Simulation summary

* K2NiF4-type strontium orthostannate (I4/mmm, tetragonal), -2.4% biaxial strain in the (100) plane: SevenNet-0 (machine-learned potential) strain energy E_s 14.54 meV atom⁻¹, avg. in-plane stress (+ = tension) -6.541 GPa
* rock-salt potassium chloride (Fm-3m, cubic), -1.2% biaxial strain in the (001) plane: MACE-MPA-0 (machine-learned potential) strain energy E_s 1.113 meV atom⁻¹, avg. in-plane stress (+ = tension) -0.469 GPa